crystal, space group, method, result
Pt3Cd, Pm-3m, SG4, atomic volume 15.7 A^3/atom
ZnYScAl, #216, DFT (LDA), B_0 79 GPa